Computed values

| formula | space group | case | functional | remark | E_form [eV] |
|---|---|---|---|---|---|
| Au3Mg2 | P-3m1 | neutral Au-on-Mg antisite, 30-atom cell, Mg-rich | MACE-MPA-0 (machine-learned potential) | - | 1.50 |
| ordered AlTe₀.₂₅Se₀.₅S₀.₂₅ | P3m1 | neutral S vacancy (V(S)), relative to the pure elements, supercell of 32 atoms | PET-MAD-S 1.6+D3(BJ) (machine-learned potential) | - | 4.55 |
| Sn3S2Se | P-3m1 | neutral S-on-Se antisite, 24-atom cell, from the pure elements | DFT-PBEsol | doubtful | 0.01 |
| rock-salt CsCl | Fm-3m | neutral H interstitial, 32-atom cell, Cs-rich | DFT-PBEsol | - | 2.23 |